Simulation summary

## YNi4GaAl2 [R-3m], (10-10) surface, 4.6 Å film
PBEsol results
surface energy: 1.70 J/m²

## TiBaH4(11-20) surface [R-3m], 3.4 Å thick
HSE06 results
remark: doubtful: it includes the strain energy of another functional's geometry
surface energy: 0.20 J/m²

## CoFe2Mn3(010) surface [Cmm2], 3.9 Å thick
HSE12 results
remark: doubtful: it includes the strain energy of another functional's geometry
surface energy: 1.69 J/m²

## CrTiAs(10-10) surface [P-62m], 17.0 Å thick
CHGNet 0.3.0 (machine-learned potential) results
surface energy: 1.05 J/m²

## Cu2AuRh(110) surface [P4/mmm], 3.9 Å thick
TM results
remark: doubtful: it includes the strain energy of another functional's geometry
surface energy: 2.09 J/m²

## Pt5V4Ti(110) surface [P4/mmm], 7.6 Å thick
optB88-vdW results
remark: doubtful: it includes the strain energy of another functional's geometry
surface energy: 2.76 J/m²

## ordered Ba0.25Sr0.75S(110) surface [P4/mmm], 15.2 Å thick
PBEsol+D3(BJ) results
remark: doubtful: it includes the strain energy of another functional's geometry
surface energy: 0.67 J/m²

## MgRb2HF3(100) surface [Immm], 4.0 Å thick
LDA results
remark: doubtful: it includes the strain energy of another functional's geometry
surface energy: 0.41 J/m²

## manganese pyroarsenate(110) surface [C2/m], 5.2 Å thick
BLYP+U results
remark: not the ground state; doubtful: it includes the strain energy of another functional's geometry
surface energy: 0.31 J/m²

## Mg4Pd2GaAl [P-6m2], (11-20) surface, 10.9 Å film
r2SCAN results
surface energy: 1.20 J/m²

## ZnNi2La2(100) surface [Immm], 4.3 Å thick
PBEsol results
surface energy: 1.06 J/m²

## Bi2OSF2 [Pmc21], (110) surface, 10.3 Å film
PBEsol results
surface energy: 0.38 J/m²

## TaYGe(100) surface [P4/nmm], 10.0 Å thick
vdW-DF3-opt1 results
remark: doubtful: it includes the strain energy of another functional's geometry
surface energy: 2.01 J/m²

## ordered Mg0.5Hg0.5S(010) surface [Cm], 8.2 Å thick
MACE-MPA-0 (machine-learned potential) results
surface energy: 0.32 J/m²

## NbRhAu [I4mm], (110) surface, 4.7 Å film
PBEsol results
surface energy: 1.72 J/m²

## Sn4CuNi2(0001) surface [R-3m], 8.6 Å thick
r2SCAN results
surface energy: 0.89 J/m²

## Ni8Pt(101) surface [I4/mmm], 12.8 Å thick
SevenNet-l3i5 (machine-learned potential) results
surface energy: 2.29 J/m²

## AlCuFe(100) surface [P4/nmm], 5.8 Å thick
HSE06 results
remark: doubtful: it includes the strain energy of another functional's geometry
surface energy: 1.69 J/m²

## CuAg(100) surface [P4/nmm], 8.5 Å thick
r2SCAN+SOC results
remark: doubtful: it includes the strain energy of another functional's geometry
surface energy: 1.33 J/m²

## InGa2AlO6 [R-3], (11-20) surface, 10.3 Å film
r2SCAN results
surface energy: 1.39 J/m²

## Cu2NiMo(110) surface [P4mm], 3.7 Å thick
HSE06 results
remark: doubtful: it includes the strain energy of another functional's geometry
surface energy: 1.97 J/m²

## Pt5Co4Fe(110) surface [Pmmm], 8.6 Å thick
PBEsol results
surface energy: 2.06 J/m²

## Tl3In2I5 [C2/m], (110) surface, 9.2 Å film
r2SCAN results
surface energy: 0.15 J/m²

## SrKBr3(100) surface [Cmcm], 8.8 Å thick
HISS+SOC results
remark: doubtful: it includes the strain energy of another functional's geometry
surface energy: 0.30 J/m²

## KLiCu2Cl4 [I222], (001) surface, 4.0 Å film
HSE06 results
surface energy: 0.08 J/m²

## LaLuO3 [P3m1], (11-20) surface, 7.5 Å film
MACE-MPA-0+D3(BJ) (machine-learned potential) results
surface energy: 1.35 J/m²

## Al2ZnAu2La(11-20) surface [P-3m1], 4.4 Å thick
r2SCAN results
surface energy: 1.08 J/m²

## Zn3Cu2Ni(110) surface [P4/mmm], 7.5 Å thick
r2SCAN results
surface energy: 1.56 J/m²

## Ba2Se3(010) surface [P-1], 9.8 Å thick
r2SCAN results
surface energy: 0.45 J/m²

## IrInO4 [P2/c], (001) surface, 5.3 Å film
PBEsol results
surface energy: 1.26 J/m²

## CuLuSi(11-20) surface [P63/mmc], 8.1 Å thick
N12 results
remark: doubtful: it includes the strain energy of another functional's geometry
surface energy: 1.88 J/m²

## ordered InP0.5Sb0.5(110) surface [Amm2], 6.4 Å thick
LDA results
remark: doubtful: it includes the strain energy of another functional's geometry
surface energy: 0.51 J/m²